compound & system & method & remark & result \\
\hline
amorphous oxide with a metal composition of In:Ga:Zn = 3:2:1 & In atom (neighbours O at 2.12, 2.13, 2.13, 2.17 and 2.18 Å; nearest metal Zn at 2.99 Å; 2.37 Å from the defect) at an O vacancy (charge +2; the missing O was bonded to 2 In and 1 Ga; nearest metals Ga at 2.1 Å, In at 2.4 Å, In at 2.4 Å, In at 3.5 Å and Ga at 3.7 Å) & HSE06 ΔSCF on r²SCAN geometries & not checked against measurements; a learned potential made the glass; without the cell's charged background, about 0.2 eV higher per unit of positive charge & In 3d core-level binding energy shift relative to the In average in the defect-free film 0.18 eV \\
amorphous oxide with a metal composition of In:Ga:Zn = 2:1:3 & In atom (neighbours O at 2.08, 2.13, 2.16, 2.18, 2.29 and 2.33 Å; nearest metal In at 3.14 Å), defect-free, melt-quenched sample 5 & HSE06 ΔSCF on r²SCAN geometries & not checked against measurements; a learned potential made the glass & In 3d core-level binding energy shift relative to the In average in the defect-free film -0.28 eV \\
amorphous oxide with a metal composition of In:Ga:Zn = 2:1:2 & nearest metal to an H on metal at interstitial H (charge -1) & r²SCAN ΔSCF & not checked against measurements; a learned potential made the glass; without the cell's charged background, about 0.2 eV higher per unit of positive charge; some sites aren't minima in HSE06; some sites include a lasting rearrangement of the glass; most sites probably have a lower form & In 3d BE shift vs. the defect-free film's In mean (average of 7 In sites) -0.07 eV; In 3d CLS (min. of 7 In sites, site BE minus average In BE in the defect-free film) -0.43 eV; maximum ΔEB(In 3d) over 7 In-occupied sites, referenced to the mean for In in the defect-free film 0.17 eV; In 3d core-level binding energy shift relative to the In average in the defect-free film, averaged over the 3 sites bonded to 4 O and 1 H -0.11 eV; In 3d core-level binding energy shift relative to the In average in the defect-free film, averaged over the 3 sites bonded to 5 O and 1 H -0.11 eV \\
amorphous In-Ga-O with In:Ga = 1:1 & In atom (with a share of the trapped electrons; neighbours O at 2.13, 2.19 and 2.28 Å; nearest metal Ga at 3.42 Å; 2.4 Å from the defect) at interstitial H (charge -1; as a hydroxyl; nearest metals In at 2.4 Å, Ga at 2.4 Å, Ga at 2.5 Å, Ga at 2.8 Å and Ga at 3.1 Å) & LAK ΔSCF on r²SCAN geometries & not checked against measurements; a learned potential made the glass; it may ionize in a larger cell; metals trap two of the electrons, and in HSE06 such forms are almost never as stable as charge +1; without the cell's charged background, about 0.2 eV higher per unit of positive charge & In 3d core-level binding energy shift relative to the In average in the defect-free film -0.98 eV \\
amorphous oxide with a metal composition of In:Ga:Zn = 10:1:1 & metal atom (of those within 4 Å) whose 1s level changes most at interstitial H (charge +1) & HSE06 ΔSCF on r²SCAN geometries & not checked against measurements; a learned potential made the glass; without the cell's charged background, about 0.2 eV higher per unit of positive charge; some sites aren't minima in HSE06; some sites include a lasting rearrangement of the glass & In 3d BE shift vs. the defect-free film's In mean (average of 22 In sites) 0.10 eV; In 3d CLS (min. of 22 In sites, site BE minus average In BE in the defect-free film) -0.37 eV; maximum ΔEB(In 3d) over 22 In-occupied sites, referenced to the mean for In in the defect-free film 0.62 eV; avg. ΔBE(In 3d) (8 sites bonded to 5 O, vs. mean In BE of the defect-free film) 0.21 eV; avg. ΔBE(In 3d) (13 sites bonded to 6 O, vs. mean In BE of the defect-free film) 0.02 eV \\
amorphous oxide with a metal composition of In:Ga:Zn = 2:3:1 & metal with a share of the trapped electrons at an O vacancy holding one H (charge -1; with two electrons trapped on metals) & HSE06 ΔSCF on r²SCAN geometries & not checked against measurements; a learned potential made the glass; without the cell's charged background, about 0.2 eV higher per unit of positive charge; some sites may ionize in a larger cell; some sites aren't minima in HSE06; some sites include a lasting rearrangement of the glass; most sites are probably less stable than at charge +1 & avg. ΔBE(In 3d) (6 sites bonded to 3 O, vs. mean In BE of the defect-free film) -0.64 eV; avg. ΔBE(In 3d) (14 sites bonded to 4 O, vs. mean In BE of the defect-free film) -0.41 eV; avg. ΔBE(In 3d) (3 sites bonded to 5 O, vs. mean In BE of the defect-free film) -0.49 eV \\
amorphous In-Zn-O with In:Zn = 2:1 & In atom (with a share of the trapped electrons; neighbours O at 2.12, 2.14, 2.21, 2.21 and 2.38 Å; nearest metal In at 2.81 Å; 4.39 Å from the defect) at interstitial H (charge -1; as a hydroxyl; nearest metals In at 2.4 Å, In at 2.5 Å, In at 2.6 Å, Zn at 2.6 Å and In at 2.9 Å) & r²SCAN ΔSCF & not checked against measurements; a learned potential made the glass; the structure isn't a minimum in HSE06; it may ionize in a larger cell; metals trap two of the electrons, and in HSE06 such forms are almost never as stable as charge +1; includes a lasting rearrangement of the glass; without the cell's charged background, about 0.2 eV higher per unit of positive charge & In 3d core-level binding energy shift relative to the In average in the defect-free film -0.57 eV \\
amorphous In-Ga-O with In:Ga = 2:1 & In atom (with a share of the trapped electrons; neighbours O at 2.17, 2.23, 2.31 and 2.34 Å; nearest metal Ga at 2.76 Å; 1.94 Å from the defect) at an O vacancy holding one H (charge -1; as H on metal; the missing O was bonded to 1 In and 2 Ga; nearest metals Ga at 1.7 Å, Ga at 1.9 Å, In at 1.9 Å, In at 3.2 Å and In at 3.3 Å) & r²SCAN ΔSCF & not checked against measurements; a learned potential made the glass; it may ionize in a larger cell; metals trap two of the electrons, and in HSE06 such forms are almost never as stable as charge +1; without the cell's charged background, about 0.2 eV higher per unit of positive charge & In 3d core-level binding energy shift relative to the In average in the defect-free film -0.21 eV \\
amorphous oxide with a metal composition of In:Ga:Zn = 1:2:1 & In atom (neighbours O at 2.06, 2.12, 2.18, 2.31 and 2.63 Å; H at 1.76 Å; nearest metal Ga at 3.12 Å; 1.76 Å from the defect) at an O vacancy with two H 2.2 and 4.7 Å away (charge +2; as one H on metal and a hydroxyl; the missing O was bonded to 2 In, 1 Ga and 1 Zn; the metals nearest to the vacant site are Zn at 2.0 Å, Ga at 2.1 Å, In at 2.5 Å, In at 2.9 Å and Ga at 3.2 Å) & HSE06 ΔSCF on r²SCAN geometries & not checked against measurements; a learned potential made the glass; without the cell's charged background, about 0.2 eV higher per unit of positive charge & In 3d core-level binding energy shift relative to the In average in the defect-free film 0.06 eV \\
amorphous In-Ga-O with In:Ga = 3:1 & In atom (neighbours O at 2.05, 2.15, 2.21, 2.25 and 2.32 Å; H at 1.94 Å; nearest metal In at 3.01 Å; 1.94 Å from the defect) at an O vacancy holding one H (charge +1; as H on metal; the missing O was bonded to 4 In; nearest metals In at 2.2 Å, In at 2.4 Å, In at 2.6 Å, In at 2.7 Å and Ga at 2.9 Å) & LAK ΔSCF on r²SCAN geometries & not checked against measurements; a learned potential made the glass; without the cell's charged background, about 0.2 eV higher per unit of positive charge & In 3d core-level binding energy shift relative to the In average in the defect-free film -0.07 eV \\
amorphous oxide with a metal composition of In:Ga:Zn = 1:4:1 & In atom (with a share of the trapped electrons; neighbours O at 2.10, 2.14, 2.25, 2.34 and 2.59 Å; nearest metal Ga at 2.91 Å; 1.86 Å from the defect) at an O vacancy with one H 2.6 Å away (charge -1; as H on metal; the missing O was bonded to 1 In and 2 Ga; the metals nearest to the vacant site are Ga at 1.4 Å, In at 1.9 Å, Ga at 2.1 Å, Zn at 3.1 Å and Ga at 3.4 Å) & HSE06 ΔSCF on r²SCAN geometries & not checked against measurements; a learned potential made the glass; metals trap two of the electrons, and in HSE06 such forms are almost never as stable as charge +1; without the cell's charged background, about 0.2 eV higher per unit of positive charge & In 3d core-level binding energy shift relative to the In average in the defect-free film -0.50 eV \\